Simulation summary

When Ni5La2B4 (No. 12) is calculated with r2SCAN+rVV10, the shear modulus G is 72 GPa and the elastic modulus (E) is 186 GPa. When tetragonal lithium indate is calculated with DFT (r2SCAN), the shear modulus G is 61 GPa and the elastic modulus (E) is 155 GPa. When Y7Cu16FeO32 (C2) is calculated with r2SCAN+U, the shear modulus G is 70 GPa and the elastic modulus (E) is 185 GPa. When Ni21Ga2B6 (Fm-3m) is calculated with DFT (r2SCAN), the shear modulus G is 91 GPa and the elastic modulus (E) is 244 GPa. When Ni2Ta (No. 227) (NSP calculation) is calculated with DFT (r2SCAN), the shear modulus G is 106 GPa and the elastic modulus (E) is 277 GPa. We ran DFT (r2SCAN) on CeLaN2 (No. 166) and found that its shear modulus G is 73 GPa and its elastic modulus (E) is 183 GPa. We ran r2SCAN+rVV10 on Mg2Pt3In (P4/mmm) and found that its shear modulus G is 62 GPa and its elastic modulus (E) is 164 GPa. We ran r2SCAN+rVV10 on Li2CdSn2 (I41/amd) and found that its shear modulus G is 25 GPa and its elastic modulus (E) is 64 GPa. When VAlO3 (No. 148) is calculated with r2SCAN+U, the shear modulus G is 115 GPa and the elastic modulus (E) is 297 GPa. When Ir8Ni7ZnLa16O48 (No. 2) is calculated with r2SCAN+U, the shear modulus G is 55 GPa and the elastic modulus (E) is 149 GPa. When Hg2CdS3 (Cmc21) is calculated with r2SCAN+rVV10, the shear modulus G is 14 GPa and the elastic modulus (E) is 39 GPa. When ZrNa2Te3 (No. 12) is calculated with DFT (r2SCAN), the shear modulus G is 18 GPa and the elastic modulus (E) is 45 GPa. We ran DFT (r2SCAN) on NbSc24Y7O48 (No. 148) and found that its shear modulus G is 78 GPa and its elastic modulus (E) is 203 GPa. When ordered AuIn0.5Al0.5 (No. 11) is calculated with DFT (r2SCAN), the shear modulus G is 22 GPa and the elastic modulus (E) is 61 GPa. We ran DFT (r2SCAN) on Au3Ni (No. 123) and found that its shear modulus G is 33 GPa and its elastic modulus (E) is 93 GPa. When V5Li4O10 (No. 1) is calculated with r2SCAN+U, the shear modulus G is 80 GPa and the elastic modulus (E) is 197 GPa. We ran r2SCAN+rVV10 on PtScGe (No. 62) and found that its shear modulus G is 56 GPa and its elastic modulus (E) is 149 GPa. We ran DFT-PBEsol on TaYGe (No. 129) and found that its shear modulus G is 48 GPa and its elastic modulus (E) is 125 GPa. We ran r2SCAN+rVV10 on FeKH4P4O14 (No. 2) and found that its shear modulus G is 25 GPa and its elastic modulus (E) is 63 GPa. We ran DFT (r2SCAN) on CuAu-ordered In0.5Ga0.5P and found that its shear modulus G is 43 GPa and its elastic modulus (E) is 110 GPa. When SmNaF4 (No. 1) is calculated with DFT (r2SCAN), the shear modulus G is 42 GPa and the elastic modulus (E) is 107 GPa. When rock-salt magnesium selenide (No. 225) is calculated with r2SCAN+rVV10, the shear modulus G is 48 GPa and the elastic modulus (E) is 116 GPa. When ZnCu2GeTe3S (No. 8) is calculated with r2SCAN+rVV10, the shear modulus G is 28 GPa and the elastic modulus (E) is 74 GPa. When Ti2Eu2O7 (No. 227) is calculated with DFT (r2SCAN), the shear modulus G is 103 GPa and the elastic modulus (E) is 261 GPa. When Zn2FeP2O8 (No. 14) is calculated with r2SCAN+U, the shear modulus G is 29 GPa and the elastic modulus (E) is 78 GPa. When Hf6FeGa2 (P-62m) is calculated with DFT-PBEsol, the shear modulus G is 60 GPa and the elastic modulus (E) is 155 GPa. We ran r2SCAN+rVV10 on GaTeCl (No. 58) and found that its shear modulus G is 15 GPa and its elastic modulus (E) is 38 GPa. We ran DFT (r2SCAN) on MgAg2SiSe4 (No. 121) and found that its shear modulus G is 15 GPa and its elastic modulus (E) is 41 GPa. We ran DFT (r2SCAN) on Sr4BiV6WO22 (P1) and found that its shear modulus G is 34 GPa and its elastic modulus (E) is 89 GPa. When MnZn7Cd24O32 (No. 8) is calculated with DFT (r2SCAN), the shear modulus G is 20 GPa and the elastic modulus (E) is 56 GPa. When V2Co (I4/mmm) is calculated with DFT (r2SCAN), the shear modulus G is 58 GPa and the elastic modulus (E) is 158 GPa. We ran DFT (r2SCAN) on NiLaB3O7 (No. 67) and found that its shear modulus G is 123 GPa and its elastic modulus (E) is 308 GPa.